compound & system & theory & remark & E$_B$(Hf 4f7/2) (adsorbate-free surface E$_{vac}$ = 0, calibrated to one experimental line) [eV] \\
\hline
pristine monoclinic HfO$_2$(001) & surface Hf atom (bonded to 6 O; 0.8 Å below the adsorbate-free surface's top heavy atom) beside intact adsorbed H2O2, at a coverage of 0.95/nm² & HSE06 ΔSCF on r2SCAN+rVV10 geometries & its lab check passed, but had no case like this; the surface is metastable, as it has a lower form; its calibration, in a metal, may not carry over; at best metastable, as a reacted form is lower; a bond of the surface opens; less sure for a transition metal in a compound & 22.02 \\